Computed values

| Compound | Space group | Case | Theory | Remark | Result |
|---|---|---|---|---|---|
| ordered GeSe$_{0.5}$Te$_{0.5}$ | - | sheet, under an in-plane biaxial strain of -0.75% | evGW0@PBEsol | - | computed bandgap energy 0.76 eV |
| TaGe | P2$_{1}$3 | - | PBEsol | - | density of states N(E) averaged over approximately E$_{F}$ ± 0.2 eV 0.322 states/eV per atom |
| In$_{3}$SiSn$_{4}$ | Cmmm | - | r2SCAN | - | crystallographic density D$_{x}$ 6.832 g/cc; average nearest-neighbor distance ⟨d$_{NN}$⟩ 3.175 Å; lattice constant a 4.798 Å; lattice constant b 4.908 Å; lattice parameter c 17.49 Å; average of the 12 shortest interatomic distances from the Si site 3.111 Å |
| HfCu4Zn | F-43m | -1% uniaxial strain along [110] | PBEsol | - | density of states N(E) averaged over approximately E$_{F}$ ± 0.2 eV 0.195 states/eV per atom; energy difference ΔE with respect to the unstrained lattice 0.862 meV/atom; σ$_{uniaxial}$ (tensile > 0) -2.023 GPa |
| B$_{2}$NSb | - | sheet, under an in-plane biaxial strain of +2.25% | LDA | - | computed bandgap energy 0.17 eV |
| C$_{4}$O$_{2}$Te$_{4}$ | P2$_{1}$/c | - | r2SCAN+D3(BJ) | - | V/N 22.7 A^3/atom |
| PbCu2O3 | Cmmm | - | MACE-MPA-0 (machine-learned potential) | - | B$_{0}$ 81 GPa |
| TiPtS$_{4}$ | I4$_{1}$md | - | PBEsol+SOC | - | density of states N(E) averaged over approximately E$_{F}$ ± 0.4 eV 0.542 states/eV per atom |
| Ti$_{2}$Mo$_{5}$Co | Pmmm | - | PET-OMat-S (machine-learned potential) | - | ΔE$_{f}$ -0.10 eV per atom |
| Ir3Si2 | P-3m1 | +1% biaxial strain in the (0001) plane | vdW-DF3-opt1 | - | density of states N(E) averaged over approximately E$_{F}$ ± 0.2 eV 0.207 states/eV per atom; energy difference ΔE with respect to the unstrained lattice 2.703 meV/atom; ⟨σ$_{∥}$⟩ (tension positive) 3.183 GPa |
| ordered Hf$_{0.5}$Ti$_{0.5}$Ir$_{2}$Zn | I$\bar{4}$m2 | ε$_{biax}$ = +1.6% in the (001) plane | PBEsol | - | computed bandgap energy 0.00 eV |
| CuPt-ordered GaP$_{0.5}$As$_{0.5}$ | - | under 2 GPa | GLLB-SC | doubtful | electron effective mass m* 0.16 m_0 |